Computed values

CsGeSbBr6 [P312] was studied in DFT-PBEsol, where its bulk modulus B equals 12 GPa.

orthorhombic InB$_3$N$_4$ [Amm2, no. 38] (+0.75% biaxial strain in the (010) plane) was studied in DFT-HSE06 (remark: doubtful: two programs disagree under PBEsol), where its electron effective mass m* equals 0.80 m₀.

trigonal ordered Sn$_2$ZnSe$_{2.5}$Te$_{0.5}$ [P3m1, no. 156] (on the lattice of Hg4Zn2Se5Te) was studied in DFT-r2SCAN, where its mean NN distance equals 2.625 Å and its average distance from the Sn site to its 4 nearest neighbors equals 2.764 Å.

monoclinic InRh [C2/m, no. 12] was studied in PET-OMat-S (machine-learned potential), where its heat of formation equals -0.30 eV/atom.